Simulation summary

1. gas-phase ion-pair formation e⁻ + AlMe(acac) → AlMe⁺ + acac⁻ + e⁻, acac: acetylacetonato: PBE0-D3(BJ)//ωB97X-D3(BJ) (remark: not checked against measurements) thermochemical threshold at 0 K 9.06 eV
2. ZnGaInO<sub>4</sub> (P2/m, monoclinic), (H<sub>i</sub>–O<sub>i</sub>) defect complex, with its cations ordered, net spin 0 μB at charge +1 and 1 μB at charge 0, in a metastable form at charge +1: HSE06 (remark: a lower electronic state was found; one charge is never the lowest (negative U); from an extrapolated curve; such values missed their lab check) energy released on relaxing charge state 0 from the equilibrium geometry of charge state +1 to its own 3.68 eV
3. bare Cu(111), surface Cu atom (bonded to 9 Cu, and to Cl of the adsorbate; level with the adsorbate-free surface's top heavy atom; one of 7 alike) beside the adsorbed product of the step MoCl5 → MoCl4* + Cl*, coverage 1.14 per nm²: PBEsol ΔSCF on r²SCAN+rVV10 geometries (remark: its lab check passed, but had no case like this; the product may have lower forms) Cu 2p3/2 core-level binding energy relative to E<sub>F</sub> (calibrated against one experimental peak) 932.62 eV, Cu 2p3/2 binding energy shift relative to the substrate peak -0.19 eV
4. SiH2I2 adsorbed on Si-terminated MnP-type RhSi(011) (axes b < a < c) precovered with 1.9 acac per nm², 1.58 nm² cell, acac: acetylacetonate: rev-vdW-DF2 (remark: an adsorbed state may be short-lived; it may split as it lands) q<sub>Bader</sub>(ads) 0.00 e, ΔΦ (after minus before adsorption) 0.30 eV, highest harmonic vibrational frequency of the adsorbate 2201 cm-1